Ag7Au4MgPt4 (R3m); r2SCAN; mixing energy relative to PtAuAg2 and PtAuMg2 in the R-3m structure: -18.66 meV atom⁻¹